PBEsol predicts that CuW4Ta5(101) (P4/mmm) (12.6 Å film) has an E_vac − E_F of 4.04 eV.

PBEsol predicts that a Te atom occupying a Se lattice site (next to 1 Ca and 3 Mo) in Mo6CaSe8 (R-3) (1 in 16) has a N(E) within ~0.4 eV of E_F of 0.425 states/eV per atom.

rev-vdW-DF2 gives Ag2Au4Ca (I4/mmm) a computed VBM–CBM gap of 0.00 eV.

r2SCAN gives a neutral Sb-site vacancy (9-fold site) in GaZr2Sb3 (P-4m2) (24-atom cell, from the pure elements) an E_form of 2.74 eV.

SevenNet-0 (machine-learned potential) predicts that InCu4Pd7 (P-1) has a bulk modulus of 149 GPa.

rev-vdW-DF2 predicts that WMoNb2Se8 (Pm) has an atomic volume of 21.0 Å^3/atom.

HISS predicts that the (111) surface of Pd3Cu (Pm-3m) (11.0 Å film) (remark: doubtful: it includes the strain energy of another functional's geometry) has a surface energy σ of 1.29 J/m2.

LDA gives Zn2PdMg4(0001) (R-3m) (7.2 Å film) an E_vac − E_F of 3.63 eV.

HSE06 predicts that CdTe(001) (Pnma) (15.3 Å film) has a surface energy σ of 0.10 J/m2.

HSE06 predicts that the (11-20) surface of HfAgZn (P-6m2) (6.8 Å film) has a computed VBM–CBM gap of 0.00 eV.

PBEsol predicts that Hg3STe2(100) (Imm2) (11.2 Å film) has a surface energy σ of 0.18 J/m2.

r2SCAN gives neutral antisite Ir on the Al sublattice (8-fold site) in Al4NiIrRu2 (R-3m) (32-atom cell, from the pure elements) an E_form of 2.94 eV.

r2SCAN predicts that LuZnSn2 (P4/nmm) has a N(E) within ~0.2 eV of E_F of 0.376 states/eV per atom.

PBEsol+DMFT gives NiPt2CoFe2(110) (P4mm) (5.6 Å film) a largest lasting magnetic moment of any d shell in the paramagnetic regime of 2.921 μB and a maximum equal-time d-shell moment of 3.040 μB.

vdW-DF3-opt1 predicts that a S atom occupying a Sb lattice site (site 2 of 2) in Zn3Sb2 (P-1) (1 in 12) (remark: doubtful: it includes the strain energy of another functional's geometry) has a substitution energy E_sub of -0.70 eV.

rev-vdW-DF2 predicts that W substituting for Sc in Heusler ScCu2Ga (Fm-3m) (1 in 8) (remark: doubtful: it includes the strain energy of another functional's geometry) has a substitution energy E_sub of 2.97 eV.

PBEsol gives a neutral Sc-site vacancy (4-fold site) in CoRuSc6 (I4/mmm) (32-atom cell) an average outward relaxation of the first-neighbor shell around the defect of 0.121 Å and a max. displacement of host atoms of 0.288 Å.

r2SCAN predicts that WMo2La3N6 (C2/m) has a formation energy from the elements of -1.18 eV/atom.

HSE06 predicts that Ca3PClBr2 (P4/mmm) has a formation energy from the elements of -2.01 eV/atom.

EAM (force field) gives NiTa8(110) (I4/mmm) (6.7 Å film) a surface energy σ of 2.05 J/m2.

r2SCAN predicts that Al6Ni3NbTa2 (Cm) has a N(E) within ~0.4 eV of E_F of 0.596 states/eV per atom.

PBEsol predicts that the (100) surface of DyNi2Ge2 (I4/mmm) (8.1 Å film) (remark: doubtful) has a N(E) within ~0.2 eV of E_F of 1.890 states/eV per atom.

OFR2 predicts that La7Mg (Fm-3m) has a N(E) within ~0.4 eV of E_F of 1.390 states/eV per atom.

r2SCAN gives a B atom occupying a Zn lattice site in ordered Hg0.5Zn0.5Se (P-4m2) (1 in 8) a substitution energy E_sub of 3.13 eV.